{"formula": "3C-SiC", "case": "carbon-site fluorine, defect charge of +3", "xc": "r2SCAN + T-matrix", "remark": "not checked against measurements; the defect's scattering is probably a little low; a charged defect's resonance can depend on the cell's size; rough, as a distortion around the defect is nearly unstable", "lowest resonant phonon-scattering frequency, sharp or broad, from the scattering phase shifts [THz]": 3.8}
{"formula": "C", "sg": "Fd-3m", "case": "O on C's site, charge +1, 1 unpaired electron", "xc": "HSE06 (partly with r2SCAN force constants) + T-matrix", "remark": "not checked against measurements; leaves out scattering by the defect's spin or reorientation; from a small supercell, whose images affect the defect strongly", "lowest resonant phonon-scattering frequency, sharp or broad, from the scattering phase shifts [THz]": 19}
{"formula": "Si-I", "case": "substitutional cobalt, defect charge of +1", "xc": "HSE06 (partly with r2SCAN force constants) + T-matrix", "remark": "not checked against measurements; from a small supercell, whose images affect the defect strongly", "lowest resonant phonon-scattering frequency, sharp or broad, from the scattering phase shifts [THz]": 3.0}
{"formula": "zinc-blende InAs", "sg": "F-43m", "case": "P on As's site, neutral", "xc": "PBEsol (partly with r2SCAN force constants) + T-matrix", "remark": "not checked against measurements; the host's gap nearly or wholly closes in this functional", "lowest resonant phonon-scattering frequency, sharp or broad, from the scattering phase shifts [THz]": 2.2}
{"formula": "wurtzite ZnO", "sg": "P63mc, hexagonal", "case": "zinc-site manganese, q = +1, spin state 2S = 4", "xc": "r2SCAN + T-matrix", "remark": "not checked against measurements; the defect's scattering is probably a little low; a charged defect's resonance can depend on the cell's size; leaves out scattering by the defect's spin or reorientation", "lowest resonant phonon-scattering frequency, sharp or broad, from the scattering phase shifts [THz]": 2.2}
{"formula": "w-AlN", "case": "interstitial boron, defect charge of +3", "xc": "HSE06 (partly with r2SCAN force constants) + T-matrix", "remark": "not checked against measurements; the defect's scattering is probably a little low; a charged defect's resonance can depend on the cell's size; from a small supercell, whose images affect the defect strongly", "lowest resonant phonon-scattering frequency, sharp or broad, from the scattering phase shifts [THz]": 5.2}
{"formula": "alpha-Ga2O3", "sg": "R-3c, rhombohedral", "case": "oxygen-site phosphorus, defect charge of -1", "xc": "r2SCAN + T-matrix", "remark": "not checked against measurements; the defect's scattering is probably a little low; a charged defect's resonance can depend on the cell's size", "lowest resonant phonon-scattering frequency, sharp or broad, from the scattering phase shifts [THz]": 2.4}
{"formula": "monoclinic HfO2", "case": "interstitial arsenic, defect charge of +3", "xc": "r2SCAN + T-matrix", "remark": "not checked against measurements; the defect's scattering is probably a little low; a charged defect's resonance can depend on the cell's size; the host's anharmonic force constants fit less well than usual", "lowest resonant phonon-scattering frequency, sharp or broad, from the scattering phase shifts [THz]": 3.0}
{"formula": "cubic BAs", "case": "arsenic-site hydrogen, neutral, H relaxed off-center", "xc": "HSE06 (partly with r2SCAN force constants) + T-matrix", "remark": "not checked against measurements; from a small supercell, whose images affect the defect strongly", "lowest resonant phonon-scattering frequency, sharp or broad, from the scattering phase shifts [THz]": 7.1}
{"formula": "beta-Si3N4", "case": "vacancy on N's site, N site at Wyckoff 6h, q = +1", "xc": "PBEsol (partly with r2SCAN force constants) + T-matrix", "remark": "not checked against measurements; the defect's scattering is probably a little low; a charged defect's resonance can depend on the cell's size; this method makes the pure crystal's conductivity far too high; a lower structure may have been missed; this charge state may not be the stable one", "lowest resonant phonon-scattering frequency, sharp or broad, from the scattering phase shifts [THz]": 3.5}
{"formula": "cubic AlP", "case": "aluminum-site molybdenum, q = +1, spin state 2S = 2", "xc": "PBEsol (partly with r2SCAN force constants) + T-matrix", "remark": "not checked against measurements; the defect's scattering is probably a little low; a charged defect's resonance can depend on the cell's size; leaves out scattering by the defect's spin or reorientation", "lowest resonant phonon-scattering frequency, sharp or broad, from the scattering phase shifts [THz]": 2.7}
{"formula": "BN", "sg": "F-43m", "case": "Sn on B's site, charge +1", "xc": "r2SCAN + T-matrix", "remark": "not checked against measurements; the defect's scattering is probably a little low; a charged defect's resonance can depend on the cell's size", "lowest resonant phonon-scattering frequency, sharp or broad, from the scattering phase shifts [THz]": 5.5}
{"formula": "zinc-blende BP", "sg": "F-43m", "case": "As on B's site, charge +1, 1 unpaired electron", "xc": "PBEsol (partly with r2SCAN force constants) + T-matrix", "remark": "not checked against measurements; leaves out scattering by the defect's spin or reorientation; from a small supercell, whose images affect the defect strongly", "lowest resonant phonon-scattering frequency, sharp or broad, from the scattering phase shifts [THz]": 3.8}
{"formula": "MgO", "sg": "Fm-3m, cubic", "case": "interstitial lithium, defect charge of +1", "xc": "HSE06 (partly with r2SCAN force constants) + T-matrix", "remark": "not checked against measurements; the defect's scattering is probably a little low; a charged defect's resonance can depend on the cell's size", "lowest resonant phonon-scattering frequency, sharp or broad, from the scattering phase shifts [THz]": 7.2}
{"formula": "rutile SnO2", "sg": "P42/mnm", "case": "Pt on Sn's site, neutral", "xc": "HSE06 (partly with r2SCAN force constants) + T-matrix", "remark": "not checked against measurements", "lowest resonant phonon-scattering frequency, sharp or broad, from the scattering phase shifts [THz]": 4.2}
{"formula": "alpha-Al2O3", "sg": "R-3c, rhombohedral", "case": "aluminum-site iron, neutral charge state, spin magnetic moment 5 μB", "xc": "r2SCAN + T-matrix", "remark": "not checked against measurements; leaves out scattering by the defect's spin or reorientation", "lowest resonant phonon-scattering frequency, sharp or broad, from the scattering phase shifts [THz]": 6.3}